First-principles data

crystal; method; breaking Zr-C bond distance at the TS [Å]; carbon-hydrogen distance in the activated complex (bond being formed) [Å]; ν_imag of the transition state (magnitude, slab frozen) [cm-1]; Bader charge on the adsorbate in the transition state (net) [e]; ZPE correction to Ea,fwd [eV]
reaction Zr(CH3)CpCl2* + H* → ZrCpCl2* + CH4* on Al-terminated D023-ZrAl3(110); rev-vdW-DF2; 2.51; 1.49; 899; -1.16; 0.02